DFT results

Compound, Case, Functional, Remark, "lg(r/s⁻¹) per free surface site, gas → TS, 1 Torr, 550 °C", "lg(r/s⁻¹) per free surface site, gas → TS, 1 Torr, 700 °C", log10 of the rate constant in s⁻¹ from the adsorbed state at 400 °C, log10 of the rate constant in s⁻¹ from the adsorbed state at 550 °C, log10 of the rate constant in s⁻¹ from the adsorbed state at 700 °C
bare GaAs(111)A-(2×2), "reaction Al(CH3)3(g) → Al(CH3)2* + CH3* (dissociative adsorption; Al(CH3)2 goes to the As atom and CH3 to the Ga atom) at two bonded surface atoms (bare Ga and bare As), cell cross-section 1.66 nm² parallel to the surface", transition-state theory on HSE06-D3(BJ)//r2SCAN+rVV10, r2SCAN+rVV10 missed its lab check on barriers, 4.2, 3.5, 11.7, 11.8, 11.9